Relaxed structures from a DFT study of interstitial H at the perfect screw dislocation in InP (F-43m)

They can include metastable forms and reference structures, such as a clean host or a free molecule. Learned potentials proposed many of the starting structures, and made any amorphous part.

The defect in the dipole's cell (HIn288P288, charge -3), relaxed in r2SCAN:
577
Lattice="22.1075 -20.4519 2.0873 21.4886 20.4519 -2.0897 0 0 16.707" pbc="T T T"
In 31.328 10.65 -0.997
P 14.4 9.716 -0.821
P 28.902 9.845 -0.781
In 14.388 7.157 -0.731
P 19.252 6.367 -0.561
P 26.5 6.423 -0.603
P 21.652 9.801 -0.572
In 16.804 10.585 -0.648
In 24.061 10.677 -0.606
P 16.806 13.142 -0.611
In 26.465 14.121 -0.619
In 21.657 7.243 -0.531
P 24.054 13.235 -0.529
In 19.208 14.019 -0.505
P 19.185 16.573 -0.337
In 21.582 17.461 -0.304
In 35.307 0.377 0.041
In 42.356 0.414 0.034
P 21.469 20.006 -0.005
In 5.939 0.499 0.112
P 26.754 -3.794 0.385
In 14.699 -3.08 0.408
P 5.901 3.05 0.416
In 29.171 -2.916 0.476
In 31.17 0.612 0.499
In 37.44 3.77 0.488
P 35.046 2.878 0.704
In 8.297 3.928 0.672
P 31.638 -7.204 0.833
P 12.351 -4.031 0.813
P 8.306 6.483 0.764
In 12.292 -6.549 0.854
In 32.559 7.234 0.941
P 10.752 9.789 0.99
In 10.744 7.223 1.097
P 32.555 9.797 1.057
P 9.844 -7.245 1.218
In 34.052 -6.405 1.239
In 13.183 10.569 1.237
P 34.019 -3.837 1.327
P 13.235 2.896 1.333
P 30.114 6.516 1.27
In 27.699 10.722 1.333
In 30.139 3.983 1.358
P 15.622 6.33 1.39
P 27.703 13.282 1.432
P 11.136 -0.601 1.519
In 15.634 3.768 1.547
In 18.028 7.195 1.512
In 25.288 7.286 1.485
P 18.027 9.755 1.454
P 25.286 9.846 1.47
In 20.434 10.63 1.519
In 15.597 13.982 1.475
In 7.348 -2.863 1.588
P 27.752 3.017 1.636
P 22.88 6.409 1.562
P 20.427 13.186 1.579
In 22.834 14.065 1.581
P 4.944 -3.776 1.666
In 36.441 -3.066 1.656
P 20.502 2.966 1.708
In 22.898 3.851 1.707
P 22.801 16.618 1.76
In 13.464 0.379 1.922
P 18.23 -0.479 2.044
P 25.313 -0.415 2.048
In 20.604 0.418 2.008
In 27.687 0.446 1.963
P 36.393 -0.525 2.131
P 7.181 -0.341 2.137
In 2.353 0.459 2.108
In 38.781 0.382 2.155
P 20.804 -17.488 2.416
In 23.206 -16.6 2.417
P 23.105 -3.837 2.376
In 18.289 -3.024 2.365
In 25.504 -2.949 2.424
P 15.901 -3.912 2.511
P 38.676 2.924 2.537
In 4.714 3.879 2.523
P 23.184 -14.043 2.567
In 18.343 -13.256 2.62
In 25.592 -13.17 2.64
In 20.744 -9.824 2.615
P 20.736 -7.268 2.557
In 23.14 -6.389 2.556
P 15.935 -14.123 2.742
P 18.338 -10.699 2.681
P 25.593 -10.607 2.663
P 28.007 -7.161 2.703
In 15.902 -6.459 2.664
P 30.459 -3.734 2.683
In 28 -9.72 2.797
In 11.059 -2.974 2.781
P 9.55 3.193 2.78
In 13.491 -9.853 2.908
P 13.499 -7.304 2.949
In 30.433 -6.31 2.879
In 33.795 3.806 2.888
In 9.423 0.649 2.965
P 33.787 6.372 2.987
P 11.985 6.367 3.229
In 31.336 10.704 3.181
P 35.305 -7.334 3.3
In 8.638 -6.299 3.349
In 31.191 0.687 3.312
In 11.998 3.797 3.345
In 28.894 7.336 3.39
P 14.4 9.743 3.363
P 28.908 9.889 3.407
In 32.845 -3.002 3.475
P 31.347 3.223 3.466
In 14.402 7.183 3.451
In 16.81 10.593 3.532
P 8.665 -3.729 3.553
P 19.253 6.362 3.618
P 26.495 6.448 3.573
In 21.657 7.24 3.645
P 21.656 9.798 3.607
In 24.065 10.676 3.573
P 16.812 13.149 3.573
P 24.061 13.232 3.65
In 26.472 14.116 3.557
P 37.701 -3.918 3.715
P 16.873 2.925 3.683
In 26.512 3.888 3.695
In 19.216 14.025 3.677
In 3.716 -2.944 3.804
P 24.108 3.013 3.815
In 19.271 3.802 3.772
P 19.195 16.579 3.849
In 40.093 -3.03 3.858
In 21.594 17.469 3.881
P 14.574 -0.514 4.079
P 21.774 -0.442 4.134
P 28.961 -0.343 4.086
In 16.958 0.384 4.071
In 24.141 0.465 4.112
P 40.041 -0.484 4.178
P 3.529 -0.41 4.171
In 42.416 0.416 4.209
P 21.498 20.014 4.197
In 35.264 0.389 4.279
In 5.91 0.452 4.255
In 21.887 -2.987 4.44
P 24.415 -17.445 4.492
In 19.589 -16.648 4.538
P 19.495 -3.874 4.472
In 19.519 -6.426 4.64
P 26.739 -3.776 4.564
In 14.639 -3.046 4.568
In 29.139 -2.865 4.647
P 5.948 3.022 4.584
P 19.564 -14.09 4.693
P 26.799 -14.013 4.736
In 21.971 -13.211 4.666
P 21.963 -10.653 4.707
In 24.373 -9.776 4.742
P 17.12 -7.302 4.746
P 24.364 -7.217 4.666
P 32.936 -0.599 4.69
In 37.441 3.778 4.673
In 17.124 -9.853 4.782
In 26.772 -6.334 4.761
In 14.718 -13.264 4.863
In 29.203 -13.141 4.921
P 29.206 -10.588 4.905
P 35.042 2.899 4.884
In 8.34 3.968 4.878
P 14.718 -10.712 4.958
P 31.641 -7.243 5.011
In 12.245 -6.33 5.013
P 12.211 -3.756 4.955
P 8.314 6.508 4.952
In 31.637 -9.804 5.13
In 32.541 7.246 5.119
P 10.757 9.781 5.173
P 32.548 9.808 5.227
In 10.761 7.214 5.284
P 9.844 -7.184 5.398
In 34.089 -6.557 5.381
P 34.151 -4.036 5.436
In 13.182 10.569 5.439
P 13.236 2.856 5.492
P 30.103 6.505 5.462
In 27.689 10.741 5.52
In 30.082 3.957 5.569
P 15.622 6.322 5.567
P 18.029 9.755 5.633
P 27.7 13.293 5.621
In 15.615 3.753 5.728
P 22.873 6.41 5.744
In 18.025 7.193 5.691
In 25.28 7.285 5.67
P 25.284 9.845 5.651
In 20.436 10.631 5.697
In 15.593 13.979 5.659
P 4.963 -3.788 5.842
In 36.502 -3.082 5.816
In 7.383 -2.899 5.765
In 9.513 0.505 5.798
P 27.695 3.057 5.807
P 20.436 13.189 5.758
In 22.844 14.073 5.759
P 20.492 2.966 5.892
In 22.89 3.853 5.891
P 22.827 16.627 5.939
In 13.307 0.293 6.126
In 27.719 0.508 6.107
P 18.173 -0.477 6.194
P 36.554 -0.547 6.231
P 25.339 -0.395 6.218
In 20.549 0.414 6.182
P 7.157 -0.392 6.284
In 38.887 0.39 6.305
In 2.404 0.45 6.324
In 18.253 -3.021 6.531
P 20.814 -17.489 6.6
In 23.213 -16.607 6.602
P 23.102 -3.829 6.559
In 25.499 -2.931 6.607
P 23.188 -14.049 6.748
P 20.732 -7.262 6.739
In 23.137 -6.383 6.737
P 15.864 -3.901 6.663
P 38.687 2.92 6.708
In 4.738 3.862 6.677
In 18.341 -13.248 6.8
In 25.598 -13.179 6.826
P 25.587 -10.62 6.842
In 20.742 -9.818 6.796
In 15.886 -6.446 6.83
P 30.406 -3.802 6.814
P 15.933 -14.115 6.925
P 18.336 -10.691 6.863
P 27.988 -7.201 6.877
P 9.533 2.943 6.907
In 13.479 -9.829 7.05
In 27.999 -9.758 6.98
In 30.408 -6.36 7.045
P 32.923 -0.604 6.952
P 13.473 -7.278 7.052
In 33.728 3.783 7.056
In 11.084 -2.901 7.209
P 33.764 6.353 7.155
P 11.237 -0.399 7.304
In 32.837 -3.131 7.392
P 11.97 6.296 7.406
In 31.327 10.685 7.361
P 35.297 -7.332 7.517
In 8.635 -6.283 7.548
In 11.935 3.697 7.484
P 14.398 9.707 7.544
P 31.308 3.047 7.575
In 14.38 7.144 7.626
In 28.88 7.346 7.562
P 28.895 9.889 7.585
In 16.802 10.581 7.711
In 26.477 14.132 7.745
P 8.659 -3.731 7.774
P 19.25 6.363 7.799
P 26.487 6.444 7.757
In 21.654 7.241 7.829
P 21.655 9.8 7.788
In 24.064 10.682 7.753
P 16.806 13.14 7.754
P 24.064 13.24 7.832
P 37.696 -3.922 7.911
P 16.866 2.912 7.866
In 26.499 3.886 7.907
In 19.209 14.018 7.852
In 40.085 -3.031 8.04
In 3.75 -2.933 7.988
P 24.096 3.008 8
In 19.255 3.804 7.953
P 19.19 16.572 8.024
In 21.589 17.46 8.049
P 28.843 -0.435 8.209
In 35.12 0.325 8.19
P 14.657 -0.525 8.285
P 21.743 -0.439 8.31
In 16.996 0.365 8.286
In 24.127 0.457 8.277
P 40.013 -0.488 8.389
P 3.666 -0.392 8.361
In 42.39 0.413 8.396
In 31.162 0.596 8.389
P 21.501 20.007 8.352
In 6.098 0.48 8.489
P 19.469 -3.867 8.643
In 21.867 -2.984 8.616
P 24.432 -17.449 8.673
In 19.594 -16.641 8.717
P 26.727 -3.804 8.732
In 21.97 -13.213 8.841
P 24.356 -7.23 8.841
In 19.501 -6.42 8.816
In 14.65 -3.042 8.764
In 29.139 -2.934 8.818
P 5.939 3.026 8.772
In 37.392 3.736 8.828
P 19.564 -14.087 8.868
P 26.813 -14.027 8.915
P 21.96 -10.657 8.882
In 24.368 -9.786 8.919
P 17.096 -7.292 8.922
In 26.764 -6.355 8.935
In 14.693 -13.257 9.036
In 17.104 -9.847 8.958
P 34.989 2.822 9.013
In 8.372 3.792 9.008
In 29.222 -13.164 9.131
P 14.689 -10.694 9.122
P 29.215 -10.605 9.095
P 8.339 6.381 9.125
P 31.633 -7.237 9.183
In 12.285 -6.454 9.197
P 12.296 -3.946 9.203
In 31.643 -9.801 9.31
In 32.552 7.236 9.297
P 10.752 9.764 9.348
In 10.756 7.19 9.445
P 32.551 9.796 9.405
In 34.045 -6.427 9.542
P 9.847 -7.215 9.575
P 34.049 -3.862 9.557
P 30.109 6.511 9.616
In 13.171 10.587 9.589
P 13.191 2.827 9.686
In 30.125 3.976 9.687
P 15.604 6.303 9.748
In 27.685 10.706 9.711
P 18.017 9.743 9.813
P 25.274 9.835 9.833
P 27.686 13.258 9.802
In 15.573 14.007 9.82
In 15.579 3.728 9.898
P 22.87 6.4 9.925
In 18.008 7.18 9.867
In 25.276 7.279 9.854
In 20.423 10.623 9.875
P 20.418 13.18 9.938
In 22.825 14.061 9.935
P 4.989 -3.766 10.036
In 36.45 -3.032 9.971
In 7.417 -2.842 9.979
P 27.74 3.016 9.968
P 20.483 2.958 10.073
In 22.882 3.842 10.078
P 22.795 16.613 10.117
P 10.98 -0.77 10.19
P 36.281 -0.5 10.34
In 13.261 0.262 10.269
In 27.697 0.444 10.299
P 18.169 -0.477 10.432
P 25.317 -0.417 10.39
In 2.4 0.449 10.447
In 20.555 0.41 10.394
In 38.694 0.373 10.448
P 7.278 -0.33 10.59
P 23.101 -3.839 10.726
In 18.263 -3.022 10.728
P 20.814 -17.491 10.778
In 23.218 -16.606 10.777
In 25.502 -2.949 10.781
P 23.185 -14.049 10.923
P 20.726 -7.271 10.906
In 23.13 -6.39 10.909
P 15.871 -3.896 10.869
P 38.64 2.912 10.878
In 4.741 3.865 10.876
In 18.322 -13.268 10.971
In 25.597 -13.185 10.995
P 18.325 -10.707 11.029
P 25.589 -10.623 11.016
In 20.732 -9.828 10.967
In 15.885 -6.442 11.025
P 30.447 -3.784 10.976
P 15.912 -14.146 11.082
P 27.998 -7.19 11.052
In 27.998 -9.746 11.151
In 30.419 -6.337 11.222
In 31.328 0.582 11.212
P 9.548 3.084 11.208
In 33.772 3.768 11.221
In 13.485 -9.845 11.253
P 13.482 -7.297 11.284
P 33.781 6.34 11.328
In 11.072 -2.959 11.358
In 31.33 10.654 11.541
P 35.279 -7.308 11.647
In 32.856 -2.976 11.622
P 11.982 6.335 11.594
In 8.619 -6.331 11.717
In 9.547 0.557 11.688
P 31.347 3.096 11.721
In 11.977 3.753 11.694
P 14.384 9.749 11.718
In 14.388 7.181 11.801
In 28.91 7.279 11.763
P 28.905 9.838 11.77
P 26.497 6.428 11.931
In 16.795 10.599 11.882
In 24.049 10.662 11.931
P 16.787 13.16 11.92
In 26.451 14.099 11.913
P 8.647 -3.788 11.967
P 16.834 2.896 12.04
In 26.529 3.869 12.049
P 19.234 6.344 11.973
In 21.639 7.226 12.003
P 21.641 9.785 11.962
P 24.043 13.218 12.006
In 19.194 14.03 12.027
P 37.662 -3.889 12.065
In 19.236 3.782 12.131
In 3.713 -2.95 12.15
In 40.063 -3.022 12.201
P 24.122 2.999 12.172
P 19.162 16.585 12.197
In 21.564 17.467 12.225
P 29.079 -0.327 12.334
P 14.439 -0.517 12.531
P 39.972 -0.473 12.491
P 3.523 -0.417 12.539
P 21.803 -0.446 12.486
In 35.094 0.296 12.548
In 16.857 0.352 12.462
In 42.366 0.412 12.531
In 24.184 0.45 12.477
P 21.439 20.013 12.529
In 5.906 0.443 12.624
P 32.821 -0.724 12.667
P 24.437 -17.454 12.843
P 19.5 -3.88 12.821
In 21.893 -2.991 12.795
In 19.559 -16.658 12.882
P 26.775 -3.769 12.903
In 29.189 -2.84 12.943
P 19.549 -14.098 13.041
In 21.958 -13.216 13.014
P 24.368 -7.216 13.012
In 19.517 -6.431 12.993
In 14.646 -3.038 12.955
P 5.945 3.015 12.961
In 37.391 3.743 13.024
P 26.811 -14.025 13.087
P 21.957 -10.656 13.055
In 17.116 -9.863 13.133
In 24.368 -9.776 13.088
P 17.117 -7.311 13.093
In 26.778 -6.326 13.103
In 14.708 -13.285 13.21
P 35 2.837 13.222
In 8.334 3.968 13.244
In 29.225 -13.175 13.256
P 14.711 -10.731 13.298
P 29.215 -10.614 13.252
P 8.313 6.507 13.315
P 31.644 -7.236 13.36
In 12.25 -6.439 13.401
P 12.258 -3.886 13.406
In 31.638 -9.797 13.478
In 32.549 7.194 13.475
P 10.752 9.795 13.527
In 10.757 7.227 13.628
P 32.55 9.759 13.584
In 34.083 -6.489 13.737
P 34.102 -3.966 13.743
P 9.832 -7.241 13.756
P 30.136 6.378 13.808
In 13.173 10.6 13.792
P 13.189 2.815 13.903
In 30.155 3.794 13.913
P 15.602 6.3 13.919
In 27.683 10.703 13.871
In 18.008 7.181 14.04
In 25.28 7.264 14.024
P 18.015 9.745 13.979
P 25.275 9.825 14.004
In 20.422 10.624 14.047
P 27.677 13.255 13.972
In 15.577 13.996 14.012
In 7.344 -2.94 14.112
In 15.589 3.726 14.087
P 22.87 6.4 14.095
P 20.418 13.183 14.104
In 22.825 14.066 14.108
P 4.927 -3.805 14.206
In 36.453 -3.045 14.177
P 20.497 2.958 14.237
P 27.728 3.029 14.156
In 22.898 3.844 14.239
P 22.792 16.62 14.285
In 27.868 0.484 14.417
P 18.196 -0.493 14.527
In 20.571 0.408 14.524
In 9.379 0.591 14.519
P 36.45 -0.499 14.574
P 25.449 -0.394 14.565
In 38.813 0.379 14.636
P 7.054 -0.438 14.71
In 13.313 0.305 14.698
In 2.34 0.456 14.652
H 32.954 -0.234 14.831
P 20.8 -17.492 14.939
In 23.203 -16.609 14.936
P 23.131 -3.828 14.906
In 18.278 -3.033 14.89
In 25.535 -2.933 14.95
P 15.893 -3.927 15.02
In 4.711 3.884 15.024
P 23.184 -14.051 15.091
In 20.74 -9.824 15.146
P 20.74 -7.267 15.087
In 23.146 -6.383 15.085
P 38.673 2.918 15.055
In 18.326 -13.265 15.151
In 25.593 -13.173 15.163
P 18.332 -10.705 15.211
P 25.587 -10.614 15.186
P 27.996 -7.187 15.22
In 15.897 -6.475 15.187
P 30.423 -3.771 15.165
P 15.918 -14.141 15.274
In 28 -9.746 15.31
In 13.488 -9.893 15.413
P 13.497 -7.347 15.429
In 30.415 -6.33 15.387
P 9.51 3.038 15.356
In 33.748 3.73 15.42
P 33.769 6.313 15.52
In 11.042 -3.138 15.556
In 32.857 -3.138 15.783
P 11.966 6.339 15.766
P 35.274 -7.295 15.883
In 8.611 -6.356 15.894
In 11.932 3.764 15.868
In 28.905 7.29 15.887
P 11.129 -0.609 15.962
P 31.348 2.95 16.014
P 8.605 -3.802 16.124
P 33.071 -0.646 16.194
P 16.883 2.92 16.214
P 37.665 -3.902 16.266
In 3.705 -2.934 16.329
P 24.119 3.002 16.345
In 19.275 3.811 16.297
In 26.528 3.863 16.257
In 40.06 -3.023 16.398
P 21.794 -0.44 16.639
P 28.919 -0.414 16.624
In 17.079 0.386 16.617
In 24.184 0.451 16.602
P 14.749 -0.55 16.67
P 39.973 -0.478 16.728
P 3.551 -0.397 16.709
P 24.411 -17.444 17.016
P 19.498 -3.876 16.995
In 21.893 -2.985 16.962
In 19.58 -16.646 17.059
P 19.563 -14.09 17.218
In 21.969 -13.214 17.188
P 21.964 -10.656 17.233
P 24.366 -7.223 17.193
In 19.517 -6.429 17.168
P 26.8 -14.006 17.261
In 17.11 -9.866 17.312
In 24.373 -9.78 17.267
P 17.114 -7.31 17.274
In 26.775 -6.345 17.283
In 14.695 -13.286 17.395
P 29.209 -10.563 17.437
In 29.197 -13.114 17.46
P 14.699 -10.724 17.492
In 31.642 -9.771 17.66
